{"formula": "NbWS4", "sg": "No. 8", "case": "two-dimensional structure, thickness of 2 layers", "xc": "PBE+rVV10L", "N(E) within ~0.2 eV of EF [states/eV per atom]": 0.463}